Calculated properties

r2SCAN+rVV10 predicts that D019 Ti₃Al(202̄1) grown on tetragonal Hf₅Te₄(100) has an ideal work of separation of 1.79 J/m², a minimum distance across the interface d_min of 2.61 Å and a junction contact potential of 0.808 eV.